thermal ALD of Mo on Mo(110) from Mo((CH3)3CN)2(N(CH3)2)2, then chd, doses: 10 Pa for 2 s then 100 Pa for 10 s, with 5 s purges, chd: 1,3-cyclohexadiene by a mean-field microkinetic model on r²SCAN+rVV10//rev-vdW-DF2 (worse than guessing on published processes) (remark: this model missed its lab check; the model has no sink for the precursor's carbon, so any that stays limits growth; no growth of Mo, with solid C favoured; that may be false, as this functional puts deposition too far uphill) => net areal density of Mo atoms added per cycle at 100 °C 0.00 atoms/nm², net areal density of Mo atoms added per cycle at 200 °C 0.00 atoms/nm², net areal density of Mo atoms added per cycle at 300 °C 0.00 atoms/nm², net areal density of Mo atoms added per cycle at 400 °C 0.00 atoms/nm²